First-principles data

compound; space group; case; expt.; method; remark; result
Ge3N4; I-43d, No. 220; -; -; PBEsol; -; calculated smallest direct gap 1.871 eV
LuNbN2; P63/mmc, No. 194; -; -; HISS; -; "calculated smallest direct gap 0.894 eV; hole mass (harmonic mean over directions) 0.121 m_e"
ScGaAlN3; I4mm, No. 107; at p = 8 GPa; -; DD-RSH-CAM; -; calculated smallest direct gap 2.137 eV
CsCu2BiCl6; R-3, No. 148; at p = 0.5 GPa; -; DD-RSH-CAM; -; calculated smallest direct gap 5.732 eV
PbSe2; Pa-3; -; -; LDA; -; calculated smallest direct gap 0.515 eV
PbSn4Te5; R-3m, No. 166; -; -; HSE06; -; calculated smallest direct gap 0.417 eV
Cd2Br3Cl3; C2, No. 5; at p = 0.5 GPa; -; DSH; -; calculated smallest direct gap 5.228 eV
KF2; R-3m, No. 166; -; -; HSE06; -; calculated smallest direct gap 2.664 eV
Zr2Sn3S7Se3; P3m1, No. 156; -; -; HSE06+D3(BJ); -; "calculated smallest direct gap 1.867 eV; hole mass (harmonic mean over directions) 0.335 m_e"
KNaO6At2; R3, No. 146; -; -; LDA; -; calculated smallest direct gap 1.666 eV
sphalerite (ZnS); -; -; band gap 3.6 eV (β, 0 K); HSE06; -; calculated smallest direct gap 3.397 eV
Cd3In2GaP3Se3; Cm, No. 8; at p = 3 GPa; -; LDA; -; calculated smallest direct gap 0.648 eV
Mg2CdZnO4; Amm2, No. 38; -; -; HSE06; -; calculated smallest direct gap 2.851 eV
Cs2TiSe3; Cmcm, No. 63; ε_biax = +1% in the (010) plane; -; HSE06; -; "calculated smallest direct gap 1.946 eV; energy relative to the unstrained cell 0.875 meV/atom; mean in-plane stress, positive in tension 0.389 GPa"
Ga3BN2P2; P-4m2; on the lattice of Al3BN2P2; -; TASK; -; calculated smallest direct gap 1.056 eV
KLi2F3; Immm, No. 71; -; -; HSE06; -; calculated smallest direct gap 9.511 eV
Ge3Si; R3m, No. 160; ε_biax = +1% in the (0001) plane; -; HSE06; -; "calculated smallest direct gap 0.870 eV; energy relative to the unstrained cell 2.811 meV/atom; mean in-plane stress, positive in tension 1.860 GPa"
LuHBrI; P63mc, No. 186; -; -; HSE06+D3; -; calculated smallest direct gap 4.416 eV
Ca3WO6; C2/m; +3% uniaxial strain along [100], other dimensions held; -; HSE06; -; calculated smallest direct gap 4.533 eV
BaCaMgTe3; Cmcm, No. 63; ε_biax = +1.5% in the (100) plane; -; HSEsol; -; calculated smallest direct gap 2.372 eV
Li3PS4; I-42m; -; -; r²SCAN; -; calculated smallest direct gap 3.272 eV
SrWS4; I41/a, No. 88; -; -; HSE06; -; calculated smallest direct gap 2.096 eV
2H-AgAlO2; -; +2% biaxial strain parallel to (0001), zero out-of-plane strain; -; HSE06; -; calculated smallest direct gap 4.100 eV
rock-salt SnTe; Fm-3m, No. 225; -; band gap 0.3 eV (NaCl type); HISS+SOC; doubtful: the gap is so narrow that the bands may be crossed or inverted; calculated smallest direct gap 0.097 eV
Ag2Ga2S3Se; C2, No. 5; -; -; HSE06; -; calculated smallest direct gap 2.010 eV
cubic Sr2Si; -; ε_biax = -0.8% in the (001) plane; -; PBEsol; -; calculated smallest direct gap 0.168 eV
Mg3SnSe4; Cmmm; -; -; M05-2X; -; calculated smallest direct gap 4.275 eV
AgLaO2; P63/mmc, No. 194; -; -; rSCAN; -; calculated smallest direct gap 2.282 eV
Pb5Se3Te2; Immm, No. 71; at p = 1 GPa; -; PBEsol; doubtful: the gap is so narrow that the bands may be crossed or inverted; calculated smallest direct gap 0.156 eV
Cd2Zn2SSe3; Amm2, No. 38; -; -; LDA; -; calculated smallest direct gap 0.557 eV
CaO2; Immm, No. 71; -2.25% biaxial strain parallel to (100), zero out-of-plane strain; -; DSH; -; calculated smallest direct gap 6.975 eV
Cu2CdSiS2Te2; Fmm2; -; -; HSE06; -; calculated smallest direct gap 1.252 eV